Compound, Space group, Functional, Remark, Energy of mixing from ScPdSb and ScPtSb in the F-43m structure [meV/atom]
PtPdSc₂Sb₂, P4̄m2, HSE06, doubtful: it includes the strain energy of another functional's geometry, 2.110